First-principles data

DFT-r2SCAN run on orthorhombic TaTiN3 [Pnma], (100)-oriented surface finished: E_surf = 1.08 J/m^2
DFT-r2SCAN run on triclinic K2In2B2P4O18H2 [P-1] finished: average volume per atom = 12.0 Å³/atom
DFT-r2SCAN run on orthorhombic Ga4Pd4La3 [Immm] finished: average volume per atom = 21.5 Å³/atom
DFT-PBEsol run on tetragonal SnZrY [I4/mmm] finished: crystal density = 6.62 g cm⁻³, E_hull (compound itself excluded from the hull) = 19 meV per atom, N(EF) = 1.27 per eV per atom